Formula, Case, Method, Remark, "Overall energy barrier for the domain wall to pass the defect, easier direction [eV]", "Ea for domain-wall motion past the defect (overall, hard direction) [eV]"
vacant O site at the 180° domain wall lying in the (010) plane of the polar o-phase (Pca2₁) of Hf₀.₅Zr₀.₅O₂, "with the tetragonal pattern kept and the polar layers in register, cations ordered in planes that alternate along c, at -1% biaxial strain across the polar axis, charge 0, defect at (0.25, 0.75, 0.25) of the non-polar parent's cell, 3-fold O site, one defect per 53 Å² of wall, wall moving with oxygen staying in its cation tetrahedron", PBEsol on r2SCAN+rVV10 geometries, not checked against measurements; the wall slides freely from some places, 0.189, 0.199